Crystal	Symmetry	Case	Method	Remark	Result	expt.
Si2C	Pm	-	PBEsol	-	cell volume per atom 13 Å³ per atom	-
WZ indium phosphide	-	(10-10) surface, slab thickness = 7.2 Å	HSE06@PBE	-	CBM depth below vacuum 3.7 eV	InP (cubic, F-43m): electron affinity = 4.4 eV
aluminum antimonide	-	(110) surface, slab thickness = 4.4 Å	PBE+D3(BJ)	-	CBM depth below vacuum 3.5 eV	electron affinity = 3.65 eV (single crystal, (110) face, photoelectric threshold minus gap)
CaCd2P2	P-3m1	Sn substituting for P, 1 in 12	PBEsol	-	unit-cell parameter a 4.273 angstrom; cell length c 6.986 angstrom; ⟨d⟩ from the doped site to its 7 NNs 2.900 angstrom; per-atom volume change ΔV/V0 2.149 %	-
ZrGa3	C2/m, no. 12	neutral vacant Zr site (Va_Zr), 32-site supercell, μ_Zr at the Zr-rich limit	r²SCAN	doubtful: it includes the strain energy of another functional's geometry	defect formation energy 2.8 eV	-
fluorite-type Al2Cu	Fm-3m, no. 225	(110) surface, slab thickness = 6.1 Å	PBE+D4	doubtful: it includes the strain energy of another functional's geometry	surface formation energy 1.7 J/m^2	-
TaSiC2	P63mc	neutral Si-on-Ta antisite, 32-atom cell	PBEsol	-	DOS near EF (about ±0.4 eV) 0.325 states/eV per atom	-
corundum-type In2O3	R-3c	(0001) surface, 9.7 Å film	PBEsol	-	theoretical lowest direct bandgap 1.456 eV	bulk In2O3 (Ia-3): band gap = 2.6 eV